Calculated properties

Vanadium (V, which isn't a vacancy) on B's site in BN [F-43m] (charge 0, spin 1, about Td symmetry, nucleus: V with 4 N at 1.83 Å, part of the defect and with the most spin) was studied in PBEsol on HSE06 geometries (remark: not checked against measurements), where its quadrupole coupling constant e²qQ/h for ⁵¹V equals 0.00 MHz.